First-principles data

Crystal, Case, Functional, Remark, Core-level C 1s binding-energy shift (relative to C bonded to 3 H and Al in gaseous AlHMe2) [eV]
fluorinated monoclinic HfO2(-111) surface (18.3 F/nm²), "C atom (in CH4, which has no bond to the surface; bonded to 4 H) of reacted AlHMe2 (split into CH3Al (on F) and CH4 (with no bond to the surface)), 0.76 nm⁻² coverage", HSE06 ΔSCF on r²SCAN+rVV10 geometries, "not checked against measurements; the surface is metastable, as it has a lower form; other products may be lower", 1.11